Formula  Symmetry  Method  Result
Cs2Sn(IO3)6  R-3  DFT (r2SCAN)  bulk over shear modulus 1.30; longitudinal sound speed 3.19 km/s; transverse sound speed 1.96 km/s; mean sound speed 2.17 km/s; Debye temperature 249 K; minimum lattice thermal conductivity 0.59 W/(m K)
C5H7N3OS2  P-1  r2SCAN+rVV10  electron density of states mass 3.3 m_e; effective density of conduction states at 300 K 1.5e+20 per cm³; distance to the next conduction band 0.15 eV; hole mass 3.4 m_e; hole density of states mass 3.2 m_e; effective density of valence states at 300 K 1.4e+20 per cm³
MoFeNi6  P4/mmm  DFT (r2SCAN)  mean Bader basin volume (Mo) 12.8 Å³; mean Bader basin volume (Fe) 10.3 Å³; mean Bader basin volume (Ni) 11.1 Å³
C8H13NO6  P21  r2SCAN + spin-orbit coupling  valence spin splitting 0.00 meV; conduction spin splitting 0.00 meV
NbWB3  Cmcm  DFT (r2SCAN)  formation energy -0.61 eV/atom
IrF3  Fd-3m  DFT (r2SCAN)  electron density of states mass 7.9 m_e; effective density of conduction states at 300 K 5.5e+20 per cm³; distance to the next conduction band 0.00 eV; hole mass 4.7 m_e; hole density of states mass 13 m_e; effective density of valence states at 300 K 1.1e+21 per cm³
Ca2Ag2BiSb  Pm  r2SCAN+rVV10  formation energy -0.68 eV/atom
Y2Ag3BiSe6  C2/m  r2SCAN + spin-orbit coupling  valence spin splitting 0.00 meV; valence spin splitting coefficient α 0.00 eV Å; conduction spin splitting 0.00 meV; conduction spin splitting coefficient α 0.00 eV Å